First-principles data

crystal & space group & functional & heat of formation [eV/atom] \\
\hline
Sn5S3Se2 & R-3m & PET-MAD-S 1.6 (machine-learned potential) & -0.42 \\
CsRbK2OI2 & I4mm & DFT-PBEsol & -1.45 \\